Computed values

tetragonal Ti₄Mn₃Pd (space group P4/mmm, #123), -0.8% uniaxial strain parallel to [110]; r2SCAN (remark: doubtful); density of states within about 0.2 eV of the Fermi energy: 0.699 states/eV per atom; spin polarization near the Fermi level: -52.92 %; maximum local spin moment: 2.366 Bohr magnetons; strain energy per atom: 0.532 meV/atom; uniaxial stress (tension positive): -1.502 GPa
monoclinic C₄H₉AsO₄S (space group Pc, #7); LDA; theoretical Eg^dir: 3.750 eV